Computed values

With a collision-limit estimate on PBE0-D3(BJ), we obtain for the gas-phase reaction MgCp2(NH3) → MgCp2 + NH3 (remark: not checked against measurements) a log10 of an upper bound on the high-pressure rate constant in s⁻¹ (200 °C) of 12.0, a log10 of an upper bound on the high-pressure rate constant in s⁻¹ (300 °C) of 12.7 and a log10 of an upper bound on the high-pressure rate constant in s⁻¹ (400 °C) of 13.1.
With ωB97M-V/SMD//B3LYP-D4 with no outer waters, we obtain for the aqueous conversion of [Ge(C2H4NO2)(OH)3] (trigonal bipyramidal, singlet, ligand bound by 1 O on N and 1 carbonyl O, protonated at amide N) to [Ge(C2H4NO2)(OH)3(H2O)] (octahedral, singlet, ligand bound by 1 O on N and 1 carbonyl O, protonated at amide N) (balanced by liquid water; ligand, in any protonation state: acetohydroxamate) (remark: not checked against measurements) a standard Gibbs energy change at 25 °C of 23.1 kJ/mol.
With DD-r²SCAN, we obtain for the Re_i defect in diamond cubic Si (lowest-energy configuration for each charge state) an isotropic principal value of the elastic dipole (positive if it expands the crystal) (charge 0) of 0.1 eV.
With ωB97M-V without VV10//ωB97X-D3(BJ), we obtain for gaseous IrCl(CO)2 (name: dicarbonylchloroiridium) (remark: not checked against measurements) a mean static electronic polarizability of 12.0 Å³.
Calculations on the surface reaction CH3Cl* → CH3* + Cl* on the Si-terminated IrSi(011) surface (axes b < a < c) with r²SCAN+rVV10//rev-vdW-DF2 (remark: not checked against measurements) yield a reaction energy (each species adsorbed separately) of -2.24 eV.
With CCSD(T)//PBE0-D3(BJ), we obtain for the gas-phase reaction IrCl(CO)3 → Ir(CO)3 + Cl (remark: not checked against measurements) a reaction enthalpy at 298 K of 386.5 kJ/mol.
With r²SCAN + Boltzmann transport, we obtain for Ni-terminated fluorite NiSi2(100) with a flat, clean surface (primitive in-plane cell) (remark: this method missed its lab check on pure metals) a diffuseness 1 - p of electron scattering (share of drift momentum lost, 0 if specular) of 0.131, an added resistivity times thickness per surface of a thick film of 2.64 μΩ cm nm, a diffuseness 1 - p of electron scattering (share of drift momentum lost, 0 if specular) (before relaxation) of 0.249 and an added resistivity times thickness per surface of a thick film (if it were fully diffuse) of 20.18 μΩ cm nm.
With CCSD(T)//PBE0-D3(BJ), we obtain for the gas-phase reaction CHCCHCHCCH → CHCCHCCCH + H a reaction enthalpy at 298 K of 433.6 kJ/mol.
With ωB97X-D3(BJ), we obtain for gaseous c-C4H2F6⁻ (doublet, much stretched, anion of: 1,1,2,2,3,3-hexafluorocyclobutane) (remark: the ion is at best metastable) a shortest C-F distance of 1.338 Å, a shortest C-C distance of 1.471 Å and a shortest C-H distance of 1.091 Å.
With r²SCAN, we obtain for cleavage fracture on (100) planes in barium titanium oxide BaTiO3 [P4mm] (tetragonal perovskite structure, cut between atomic planes 1.99 Å apart, with Ti and O outermost on one side and Ba and O on the other) (remark: in r2SCAN the structure is unstable, or nearly so, even before it's strained) a traction (at a rigid opening of 1.4 Å) of 8.05 GPa, a traction (at a rigid opening of 1.9 Å) of 4.19 GPa, a traction (at a rigid opening of 2.6 Å) of 1.57 GPa and a traction (at a rigid opening of 3.6 Å) of 0.35 GPa.
With DFT-LDA, we obtain for Pca2₁ HfO2 with 3.12% Sr on cation sites, compensated by vacancies on 1.56% of O sites ((001) layer under equibiaxial strain of +1%, one Hf31SrO63 special quasi-random cell, domain-wall-free polarization reversal through the tetragonal phase) (remark: the same calculation in r2SCAN+rVV10 missed its lab check; the tetragonal structure is no minimum here, so the path may pass by others; real films switch at far lower fields) an intrinsic coercive field from the path's steepest slope (forward) of 14.7 MV/cm and an intrinsic coercive field from the path's steepest slope (backward) of 11.4 MV/cm.
With PBEsol ΔSCF on r²SCAN+rVV10 geometries, we obtain for a C atom (bonded to 3 H and N; C-N 1.45 Å; one of 2 alike) of intact adsorbed Ti(NMe2)4 on bare NiAl(110) (coverage 1.08 per nm²) (remark: its lab check passed, but had no case like this; the hole is probably overscreened in this small cell; a charge-transfer final state, so the main line may lie higher) a core-level C 1s binding energy (from the Fermi level, calibrated to one measured line) of 286.38 eV.
Calculations on CO adsorbed on the Mo/N-terminated (001) surface of β-Mo2N with detailed balance with unit sticking on optB88-vdW//rev-vdW-DF2 (remark: the same calculation in rev-vdW-DF2 missed its lab check on binding energies) yield a log10 of the desorption rate constant in s⁻¹ (200 °C) of -3.8, a log10 of the desorption rate constant in s⁻¹ (300 °C) of -0.3 and a log10 of the desorption rate constant in s⁻¹ (400 °C) of 2.1.
Calculations on a stack of MoSe2, MoSe2 and WSe2 (bottom to top) in AbA BaB AbA stacking (sites lettered from the bottom, anions in capitals, strained to a common lattice) with HSE06 on r²SCAN+rVV10 geometries (remark: not checked against measurements) yield a calculated band gap of 1.6 eV.
With ωB97M-V//ωB97X-D3(BJ), we obtain for the gas-phase dissociation ScCl2(NHMe)⁺ → ScCl(NHMe)⁺ + Cl (remark: not checked against measurements) a dissociation energy at 0 K of 2.84 eV.
With HSE06-D3(BJ)//r²SCAN+rVV10, we obtain for Mo(CO)6 adsorbed on a full inhibitor layer of methanesulfonic acid (bound by MeSO3H + OH* → CH3SO3* + H2O; 3.4 per nm²) on a-SiO2 slab with 4.1 surface OH per nm² (cell footprint 1.45 nm²) (remark: not checked against measurements; one patch of a glass that a learned potential made; the slab has a lower form) a molecular adsorption energy (negative if bound) of -0.67 eV.